Calculated properties

With r²SCAN+rVV10, we obtain for a C atom (bonded to 3 H and Al; one of 3 alike) of intact adsorbed AlMe3 on amorphous Si₂N₂O surface bearing 1.7 NH₂, 3.4 OH and 3.4 NH nm⁻² (surface concentration Γ = 0.85 nm⁻²) (remark: one small patch, and a learned potential made the glass; the surface is metastable, as it has a lower form) a shortest bond length C-H of 1.09 Å, a longest bond length C-H of 1.10 Å, a bond length C-Al of 1.98 Å and a height above the adsorbate-free surface's top heavy atom of 0.7 Å.
With HSE06-D3(BJ)//r²SCAN+rVV10, we obtain for the reaction O-H* + O-TaCl4* → (O)2TaCl3* + HCl (later ligand exchange; following O-H* + TaCl5 → O-TaCl4* + HCl; the grafted Ta is bonded to one O and two OH of the surface) on hydroxyl-terminated α-Al₂O₃(0001), 15.3 bridging OH per nm² (lateral cell area of 1.37 nm²) (remark: r2SCAN+rVV10 missed its lab check on barriers; a higher saddle may lie on the way) an activation barrier of 0.66 eV, a reverse barrier (from the adsorbed products) of 0.28 eV and an overall barrier (largest rise from any state to a later one, desorption included) of 0.79 eV.
With ωB97M-V//ωB97X-D3(BJ), we obtain for the gas-phase dissociation YCl2(NiPr2)⁻ (rearranged) → YCl2⁻ + NiPr2 (remark: not checked against measurements) a dissociation energy at 0 K of 3.17 eV.
With HSE06 band edges on the r²SCAN+rVV10 line-up, we obtain for the Mo(110)/w-Al₀.₆₇Sc₀.₃₃N(0001)/Mo(110) capacitor in short circuit (8 cation planes thick, ordered alloy with zigzag chains of the rarer cation, bcc Mo strained to fit the film, abrupt single-domain model, with Al in place of all the outermost cations at its top interface, polarized away from the top interface) (remark: this method missed its lab check) an electron barrier (interface that the polarization points away from) of 1.32 eV, an electron barrier (interface that the polarization points toward) of 1.79 eV, a hole barrier (interface that the polarization points away from) of 2.98 eV and a hole barrier (interface that the polarization points toward) of 2.51 eV.
With r²SCAN ΔSCF on HSE06 geometries, we obtain for an O atom (bonded to 2 Ga at 1.83 Å with an angle of 139°; 2.9 Å from the defect's centre; 3.0 Å into the amorphous InGaZnO4 from the interface) at an O vacancy with 2 N in place of 2 O beside it (charge 0; 1.0 Å into the amorphous InGaZnO4 from the interface) in a stack of amorphous SiO2 on amorphous InGaZnO4 (remark: atoms' shifts narrowly missed their lab check; one small model of the interface; includes a wider rearrangement of the stack) a core-level O 1s binding-energy shift (relative to the same atom without the defect) of -0.41 eV.
With PW6B95-D3(BJ)//ωB97X-D3(BJ), we obtain for the post-reactive complex in the gas-phase reaction of Ta(CH₃O)₅ with HCOOH to give Ta(CH₃O)₄(HCOO) and CH₃OH (S = 0) (remark: not checked against measurements) an enthalpy at 298 K relative to the separated reactants of -106.9 kJ/mol.
With r²SCAN ΔSCF, we obtain for a Ga atom (with a share of the trapped electrons; neighbours O at 1.87, 1.88 and 1.94 Å; nearest metal Zn at 2.44 Å; 1.55 Å from the defect) at an O vacancy (charge 0; the missing O was bonded to 1 Ga and 3 Zn; nearest metals Ga at 1.5 Å, Zn at 1.6 Å, Zn at 2.7 Å, Zn at 2.8 Å and Zn at 3.1 Å) in amorphous Ga-Zn oxide (Ga:Zn = 1:5) (remark: not checked against measurements; a learned potential made the glass) a core-level Ga 2p binding-energy shift (relative to its element's mean in the defect-free film) of -0.81 eV.
With PBEsol, we obtain for (Mg, Ge)-codoped w-GaN with Mg on 4.17% and Ge on 4.17% of cation sites (stress-free, one Ga₄₄Mg₂Ge₂N₄₈ SQS, homogeneous ferroelectric reversal along the path through the layered-hexagonal nonpolar reference) (remark: the same calculation in r2SCAN+rVV10 missed its lab check; real films switch at far lower fields) an intrinsic coercive field from the path's steepest slope (forward) of 39.6 MV/cm and an intrinsic coercive field from the path's steepest slope (backward) of 39.6 MV/cm.
With HSE06, we obtain for an O atom (bonded to 2 Ge at 1.76 Å with an angle of 136°; 3.5 Å from the defect's centre; 0.9 Å into the amorphous GeO2 from the interface) at a Ge dangling bond (backed by three Ge) (charge 0; spin moment 1 μB; 1.5 Å into the Ge from the interface) in a stack of GeO₂-covered Ge(001) (remark: one small model of the interface) an intrinsic-atomic-orbital (IAO) charge of O (ground state) of -0.83 e.
With BEEF-vdW on rev-vdW-DF2 geometries, we obtain for an ordered monolayer of the phosphonic acid C8H19O3P (R-PO(OH)2 → RPO3H* + H*, R = octyl, H* on a surface anion) on bare rutile GeO2(110) (remark: this kind of calculation missed its lab check; sensitive to the slab's thickness; at one density or more, not every molecule is bonded to the surface; at one density or more, a proton has passed between the heads, so the equation gives their average form) a packing density with the lowest energy per molecule (out of 2.8, 3.74 and 4.2) of 2.80 molecules/nm².
Calculations on one adsorbed W atom on an Zr(0001) substrate with r²SCAN+rVV10 (remark: this method missed its lab check on metal adatoms; functionals disagree on its spin; the slab's magnetism may be an artefact) yield an adsorption energy from the free atom (negative if bound) of -5.256 eV.
Calculations on a Ga atom (bonded to 5 O at 1.85 to 2.15 Å) in amorphous oxide with a metal composition of In:Ga:Zn = 1:4:1 (defect-free, melt-quenched sample 5) with r²SCAN (remark: such values missed their lab check; a learned potential made the glass) yield a quadrupole coupling C_Q of ⁷¹Ga of 13.2 MHz and a field-gradient asymmetry η of 0.86.